Calculated properties

Compound & System & Functional & Remark & Result \\
\hline
amorphous In-Zn oxide (In:Zn = 1:5) & O atom (bonded to 4 Zn; 3.04 Å from the defect) at an O vacancy (charge 0; the missing O was bonded to 4 Zn; nearest metals Zn at 1.6 Å, Zn at 1.8 Å, Zn at 1.8 Å, Zn at 2.2 Å and Zn at 2.7 Å) & LAK on r²SCAN geometries & such values missed their lab check; a learned potential made the glass; it may ionize in a larger cell & C_Q (e²qQ/h) of ¹⁷O -3.39 MHz \\
amorphous InGaZnO_x (In/Ga/Zn molar ratio 1/2/1) & O atom (bonded to 2 Ga and 1 Zn; 3.80 Å from the defect) at an O vacancy (charge +2; the missing O was bonded to 2 Ga and 1 Zn; nearest metals Ga at 1.9 Å, Zn at 2.3 Å, Ga at 2.6 Å, Zn at 3.2 Å and Zn at 3.2 Å) & HSE06 on r²SCAN geometries & such values missed their lab check; a learned potential made the glass & C_Q (e²qQ/h) of ¹⁷O 4.76 MHz \\
InGaZnO4 in the amorphous state & O atom (bonded to 1 In, 2 Ga and 1 Zn; to 1 In and 2 Ga without the defect; 3.10 Å from the defect) at an O vacancy with one H 2.3 Å away (charge -1; as H on metal; the missing O was bonded to 1 In and 2 Ga; the metals nearest to the vacant site are Ga at 1.5 Å, Zn at 1.6 Å, Zn at 2.3 Å, Ga at 2.5 Å and Ga at 3.0 Å) & HSE06 on r²SCAN geometries & such values missed their lab check; a learned potential made the glass; metals trap two of the electrons, and in HSE06 such forms are almost never as stable as charge +1 & C_Q (e²qQ/h) of ¹⁷O 3.47 MHz \\
amorphous InGaZnO_x (In/Ga/Zn molar ratio 2/1/3) & O atom (bonded to 1 In and 3 Zn; 2.74 Å from the defect) at interstitial H (charge -1; as H on metal; nearest metals Ga at 1.6 Å, In at 1.9 Å, Zn at 2.7 Å, Zn at 3.0 Å and Ga at 3.2 Å) & DFT (r2SCAN) & such values missed their lab check; a learned potential made the glass; usually not the lowest form at this charge & C_Q (e²qQ/h) of ¹⁷O 2.20 MHz; EFG asymmetry parameter η 0.77 \\
amorphous In-Ga-Zn oxide (In:Ga:Zn = 1:4:1) & O atom (bonded to 3 Ga and 1 Zn; 3.71 Å from the defect) at an O vacancy holding one H (charge -1; as H on metal; the missing O was bonded to 1 In, 1 Ga and 2 Zn; nearest metals Zn at 1.9 Å, Zn at 2.0 Å, Ga at 2.2 Å, In at 2.2 Å and Ga at 3.4 Å) & HSE06 on r²SCAN geometries & such values missed their lab check; a learned potential made the glass; metals trap two of the electrons, and in HSE06 such forms are almost never as stable as charge +1; includes a lasting rearrangement of the glass & C_Q (e²qQ/h) of ¹⁷O 4.44 MHz \\
amorphous InGaZnO_x (In/Ga/Zn molar ratio 2/1/1) & O atom (neighbours In at 2.08 Å (which has 5 O), In at 2.10 Å (4 O), In at 2.27 Å (4 O), In at 2.30 Å (5 O); 2.69 Å from the defect) at an O vacancy (charge 0; the missing O was bonded to 3 In and 1 Zn; nearest metals Zn at 1.5 Å, In at 2.1 Å, In at 2.1 Å, In at 2.6 Å and In at 3.5 Å) & DFT (r2SCAN) & such values missed their lab check; a learned potential made the glass; it may ionize in a larger cell; the sign means little, as η is near 1 & C_Q (e²qQ/h) of ¹⁷O -2.21 MHz; EFG asymmetry parameter η 1 \\
amorphous In-Ga oxide (In:Ga = 3:1) & O atom (bonded to 2 In and 1 Ga; 3.39 Å from the defect) at an O vacancy (charge +2; the missing O was bonded to 2 In and 2 Ga; nearest metals Ga at 2.3 Å, In at 2.3 Å, Ga at 2.4 Å, In at 2.6 Å and Ga at 3.4 Å) & DFT (r2SCAN) & such values missed their lab check; a learned potential made the glass; includes a lasting rearrangement of the glass & C_Q (e²qQ/h) of ¹⁷O 6.26 MHz; EFG asymmetry parameter η 0.64 \\
amorphous Ga2O3 & O atom (bonded to 3 Ga at 1.85 to 1.95 Å) (the 4th highest in coupling of 4 such), defect-free, quenched sample 7 & HSE06 on r²SCAN geometries & such values missed their lab check; a learned potential made the glass & C_Q (e²qQ/h) of ¹⁷O 5.45 MHz \\
non-crystalline In-Ga oxide of metal composition In:Ga = 2:1 & O atom (bonded to 2 In and 1 Ga; 2.98 Å from the defect) at interstitial H (charge -1; as H on metal; nearest metals Ga at 1.5 Å, In at 2.5 Å, Ga at 2.6 Å, Ga at 3.1 Å and In at 3.4 Å) & DFT (r2SCAN) & such values missed their lab check; a learned potential made the glass; usually not the lowest form at this charge; includes a lasting rearrangement of the glass & C_Q (e²qQ/h) of ¹⁷O 5.09 MHz; EFG asymmetry parameter η 0.07 \\
amorphous InGaZnO_x (In/Ga/Zn molar ratio 4/1/1) & O atom (bonded to 4 In at 2.11 to 2.54 Å), sample 5, generated by quenching, no defect introduced & DFT (r2SCAN) & such values missed their lab check; a learned potential made the glass & C_Q (e²qQ/h) of ¹⁷O 3.34 MHz; EFG asymmetry parameter η 0.17 \\
amorphous InGaZnO_x (In/Ga/Zn molar ratio 3/1/1) & O atom (bonded to 2 In and 1 Zn; 2.92 Å from the defect) at an O vacancy (charge +2; the missing O was bonded to 4 In; nearest metals In at 2.2 Å, In at 2.4 Å, In at 2.5 Å, In at 2.8 Å and Zn at 3.3 Å) & DFT (r2SCAN) & such values missed their lab check; a learned potential made the glass; includes a lasting rearrangement of the glass & C_Q (e²qQ/h) of ¹⁷O 5.44 MHz; EFG asymmetry parameter η 0.32 \\
non-crystalline In-Zn oxide of metal composition In:Zn = 2:1 & O atom (bonded to 3 In and 1 Zn at 2.08 to 2.24 Å), sample 5, generated by quenching, no defect introduced & DFT (r2SCAN) & such values missed their lab check; a learned potential made the glass; the sign means little, as η is near 1 & C_Q (e²qQ/h) of ¹⁷O -2.13 MHz; EFG asymmetry parameter η 0.92 \\
amorphous In-Ga-Zn oxide (In:Ga:Zn = 10:1:1) & O atom (bonded to 4 In; 3.87 Å from the defect) at interstitial H (charge -1; as H on metal; nearest metals In at 1.7 Å, In at 2.0 Å, In at 3.1 Å, In at 3.5 Å and Ga at 3.7 Å) & LAK on r²SCAN geometries & such values missed their lab check; a learned potential made the glass; usually not the lowest form at this charge & C_Q (e²qQ/h) of ¹⁷O 3.38 MHz \\
amorphous InGaZnO_x (In/Ga/Zn molar ratio 1/3/6) & O atom (bonded to 2 Ga and 1 Zn; 3.94 Å from the defect) at interstitial H (charge +1; as a hydroxyl; nearest metals Ga at 2.4 Å, Ga at 2.5 Å, Zn at 2.6 Å, Zn at 2.7 Å and Ga at 2.9 Å) & HSE06 on r²SCAN geometries & such values missed their lab check; a learned potential made the glass & C_Q (e²qQ/h) of ¹⁷O 5.29 MHz \\
amorphous InGaZnO_x (In/Ga/Zn molar ratio 3/2/1) & O atom (bonded to 3 In and 1 Ga at 1.97 to 2.22 Å), sample 4, generated by quenching, no defect introduced & HSE06 on r²SCAN geometries & such values missed their lab check; a learned potential made the glass & C_Q (e²qQ/h) of ¹⁷O 2.45 MHz \\
amorphous In-Ga-Zn oxide (In:Ga:Zn = 2:1:2) & O atom (bonded to 3 In and 1 Zn; 2.78 Å from the defect) at an O vacancy holding one H (charge +1; as H on metal; the missing O was bonded to 2 Ga and 1 Zn; nearest metals Ga at 1.7 Å, Zn at 2.1 Å, Ga at 2.8 Å, Zn at 2.9 Å and In at 3.4 Å) & LAK on r²SCAN geometries & such values missed their lab check; a learned potential made the glass; includes a lasting rearrangement of the glass; the sign means little, as η is near 1 & C_Q (e²qQ/h) of ¹⁷O -1.78 MHz \\
non-crystalline Ga-Zn oxide of metal composition Ga:Zn = 5:1 & O atom (bonded to 3 Ga; 3.92 Å from the defect) at an O vacancy holding one H (charge -1; as H on metal; the missing O was bonded to 3 Ga and 1 Zn; nearest metals Ga at 1.6 Å, Ga at 1.7 Å, Ga at 2.3 Å, Zn at 2.6 Å and Ga at 3.4 Å) & LAK on r²SCAN geometries & such values missed their lab check; a learned potential made the glass; metals trap two of the electrons & C_Q (e²qQ/h) of ¹⁷O 4.71 MHz \\
non-crystalline Ga-Zn oxide of metal composition Ga:Zn = 1:1 & O atom (bonded to 1 Ga and 3 Zn; 3.33 Å from the defect) at interstitial H (charge +1; as a hydroxyl; nearest metals Zn at 2.5 Å, Ga at 2.5 Å, Ga at 2.5 Å, Ga at 2.6 Å and Zn at 2.8 Å) & DFT (r2SCAN) & such values missed their lab check; a learned potential made the glass; includes a lasting rearrangement of the glass & C_Q (e²qQ/h) of ¹⁷O -3.29 MHz; EFG asymmetry parameter η 0.41 \\
amorphous InGaZnO_x (In/Ga/Zn molar ratio 1/3/2) & O atom (bonded to 1 In, 2 Ga and 1 Zn; to 1 In, 1 Ga and 1 Zn without the defect; 3.64 Å from the defect) at an O vacancy (charge 0; the missing O was bonded to 2 Ga and 2 Zn; nearest metals Zn at 1.5 Å, Ga at 1.5 Å, Zn at 2.3 Å, Ga at 2.3 Å and Ga at 3.5 Å) & HSE06 on r²SCAN geometries & such values missed their lab check; a learned potential made the glass; the sign means little, as η is near 1 & C_Q (e²qQ/h) of ¹⁷O -3.21 MHz \\
non-crystalline Ga-Zn oxide of metal composition Ga:Zn = 2:1 & O atom (bonded to 2 Ga and 1 Zn; 3.03 Å from the defect) at an O vacancy holding one H (charge +1; as H on metal; the missing O was bonded to 2 Ga and 1 Zn; nearest metals Ga at 1.6 Å, Zn at 1.9 Å, Ga at 2.1 Å, Zn at 3.4 Å and Zn at 3.7 Å) & DFT (r2SCAN) & such values missed their lab check; a learned potential made the glass & C_Q (e²qQ/h) of ¹⁷O -4.95 MHz; EFG asymmetry parameter η 0.83 \\
non-crystalline In-Ga oxide of metal composition In:Ga = 1:2 & O atom (bonded to 1 In and 2 Ga; 2.97 Å from the defect) at an O vacancy (charge +2; the missing O was bonded to 1 In and 3 Ga; nearest metals Ga at 1.8 Å, Ga at 2.3 Å, In at 2.8 Å, Ga at 3.2 Å and Ga at 3.5 Å) & LAK on r²SCAN geometries & such values missed their lab check; a learned potential made the glass & C_Q (e²qQ/h) of ¹⁷O 3.61 MHz \\
amorphous Ga-Zn oxide (Ga:Zn = 1:5) & O atom (bonded to 4 Zn; 2.67 Å from the defect) at an O vacancy (charge +2; the missing O was bonded to 4 Zn; nearest metals Zn at 2.1 Å, Zn at 2.4 Å, Zn at 2.5 Å, Zn at 2.5 Å and Zn at 3.0 Å) & HSE06 on r²SCAN geometries & such values missed their lab check; a learned potential made the glass & C_Q (e²qQ/h) of ¹⁷O -2.72 MHz \\
non-crystalline In-Zn oxide of metal composition In:Zn = 1:3 & O atom (bonded to 3 In at 2.03 to 2.10 Å), sample 7, generated by quenching, no defect introduced & HSE06 on r²SCAN geometries & such values missed their lab check; a learned potential made the glass & C_Q (e²qQ/h) of ¹⁷O 4.12 MHz \\
In2O3 in the amorphous state & O atom (bonded to 3 In; 3.02 Å from the defect) at interstitial H (charge -1; as a hydroxyl; nearest metals In at 2.7 Å, In at 2.8 Å, In at 2.9 Å, In at 3.2 Å and In at 3.7 Å) & LAK on r²SCAN geometries & such values missed their lab check; a learned potential made the glass; metals trap two of the electrons, and in HSE06 such forms are almost never as stable as charge +1 & C_Q (e²qQ/h) of ¹⁷O 5.75 MHz \\